First-principles data

According to DFT-r2SCAN, the (112) surface of Ru4ZnGa2Sn (P4/mmm) (remark: on (112), O next to Ga and Ru, H to Ru and Zn) has a r2SCAN dissociative adsorption energy of H₂O (adjacent fragments) of -0.89 eV. According to r²SCANh, La₁₆In₁₄HfRuO₄₈ (P1̄, #2) has a cell volume per atom of 13.9 Å³/atom. According to DFT-HSE06, ordered Sn₀.₁Ge₀.₂Si₀.₇ (I4̄m2, #119) has a calculated band gap of 0.60 eV. At the DFT-r2SCAN level, Ca8Gd15MnO32 (C2/m) shows a bulk modulus of 113 GPa.